DFT results

[r²SCAN] Ti₄Re₃Pd(201) slab (P4/mmm): WF = 4.23 eV
[r²SCAN] LuHfN₂(100) slab (I4₁/amd): WF = 1.68 eV
[LDA] TiPd3 (P63/mmc), (0001) surface: WF = 5.29 eV
[r2SCAN+rVV10] RbIr₄Al₃Sb(001) slab (P4/nmm): WF = 1.83 eV
[r²SCAN] LaMn₂Ni₃(201) slab (Cmmm): WF = 3.56 eV
[r²SCAN] ZrIrGa2 (Cmcm), (041) surface: WF = 4.21 eV
[r²SCAN] ordered Co₃Ge₀.₅Si₀.₅(112) slab (P4/mmm): WF = 4.89 eV
[r²SCAN] NiPtSi₂(110) slab (Pmc2₁), no spin: WF = 4.90 eV
[r2SCAN+rVV10] RuOsP4 (P2/m), (110) surface: WF = 5.07 eV
[r²SCAN] Sc₂Co₃Ge(112̄2) slab (P6₃/mmc): WF = 3.85 eV
[r²SCAN] Pd₂ZnAl(221) slab (Fm3̄m): WF = 4.51 eV
[r2SCAN+rVV10] MgRhSb(201) slab (Pnma): WF = 4.00 eV